DFT results

SrMgSF2 (P4mm, no. 99) was studied in MS2, where its E_f equals -2.96 eV atom⁻¹. Within WC, CsRbPdF4 (Pmmm) is found to have an E_f of -2.14 eV atom⁻¹. SrAuZn2Ge (I4mm, no. 107) was studied in AM05, where its E_f equals -0.46 eV atom⁻¹. In the lab, AlP (F-43m) shows a formation enthalpy of -160 kJ/mol. aluminum monophosphide (P42/mnm, no. 136) was studied in r2SCAN, where its E_f equals -0.68 eV atom⁻¹. La2Ru2Zn (Immm, no. 71) was studied in LDA (remark: doubtful: it includes the strain energy of another functional's geometry), where its E_f equals -0.20 eV atom⁻¹. Within PET-MAD-S 1.6 (machine-learned potential), ScLiSSe (R3m, no. 160) is found to have an E_f of -1.90 eV atom⁻¹. Within HSE06, Zr2Nb4C3 (P-3m1, no. 164) is found to have an E_f of -0.64 eV atom⁻¹. C7Si9 (R3m) was studied in HSE06 (remark: doubtful: it includes the strain energy of another functional's geometry), where its E_f equals 0.57 eV atom⁻¹. Pb3S2Se (C2/c, no. 15) was studied in PBEsol, where its E_f equals -0.55 eV atom⁻¹. Within rVV10, TlIn3H4Se4 (P1, no. 1) is found to have an E_f of -0.24 eV atom⁻¹. Within PBEsol, Ca2ScAg3 (P4/mmm, no. 123) is found to have an E_f of -0.29 eV atom⁻¹. Within HSE06, Cd2AlBiO6 (R3, no. 146) is found to have an E_f of -1.48 eV atom⁻¹. Within HSE06, La2SnSe (R-3m, no. 166) (remark: doubtful: it includes the strain energy of another functional's geometry) is found to have an E_f of -1.53 eV atom⁻¹. Ti2CSn (R-3m, no. 166) was studied in HSE06, where its E_f equals -0.78 eV atom⁻¹. Lu5N4 (R-3m, no. 166) was studied in PET-OMAD-S (machine-learned potential) (remark: doubtful: it includes the strain energy of another functional's geometry), where its E_f equals -1.51 eV atom⁻¹. Within PET-OMat-S (machine-learned potential), BaHfSb2 (R-3m) is found to have an E_f of -0.70 eV atom⁻¹. Within AM05, KRbCu2ZrTe4 (P2, no. 3) (remark: doubtful: it includes the strain energy of another functional's geometry) is found to have an E_f of -0.68 eV atom⁻¹. Sc2VPO8 (I-4m2, no. 119) was studied in LDA, where its E_f equals -3.27 eV atom⁻¹. Within SCAN+rVV10, AuSH (P-1) is found to have an E_f of -0.11 eV atom⁻¹. Zn5Si (P-62m, no. 189) was studied in r2SCAN, where its E_f equals 0.19 eV atom⁻¹. Within PET-MAD-S 1.6 (machine-learned potential), MoNAs (Cmc21, no. 36) is found to have an E_f of -0.13 eV atom⁻¹. Within rev-vdW-DF2, TlGa3Al2N6 (P3m1, no. 156) (remark: doubtful: it includes the strain energy of another functional's geometry) is found to have an E_f of -0.61 eV atom⁻¹. ordered CdSe0.8Te0.2 (C2/m, no. 12) was studied in rev-vdW-DF2 (remark: doubtful: it includes the strain energy of another functional's geometry), where its E_f equals -0.44 eV atom⁻¹. Ag2SiTeO6 (R3, no. 146) was studied in PBEsol, where its E_f equals -1.22 eV atom⁻¹. Within OFR2, Ba2LaHfO6 (C2/m, no. 12) is found to have an E_f of -3.12 eV atom⁻¹. Within r2SCAN+D3(BJ), K3Ga3S3Te2Se (P31m, no. 157) is found to have an E_f of -0.22 eV atom⁻¹. FrKBr2 (R-3m, no. 166) was studied in PET-MAD-S 1.6 (machine-learned potential), where its E_f equals -2.00 eV atom⁻¹. BaMnO2 (Cmcm) was studied in PBEsol, where its E_f equals -2.04 eV atom⁻¹. Y4LiZn (P4/mmm) was studied in MACE-MPA-0 (machine-learned potential), where its E_f equals -0.08 eV atom⁻¹. TiWTaC3 (P3m1, no. 156) was studied in N12, where its E_f equals -0.52 eV atom⁻¹. ordered C2Si0.5Ge2.5 (Cm, no. 8) was studied in r2SCAN, where its E_f equals 0.58 eV atom⁻¹. Within r2SCAN, Ca2Cu2NAs (P-6m2, no. 187) is found to have an E_f of -0.48 eV atom⁻¹.